Computed values

## AuPt2Zn3Zr3 (P-62m)
DFT (r2SCAN) results
EFG V_zz (Au): 20.2 ×10²¹ V/m²
Au quadrupolar asymmetry parameter η_Q: 0.00
absolute value of the nuclear quadrupole coupling constant of gold: 267 MHz
highest-frequency Au NQR line: 133 MHz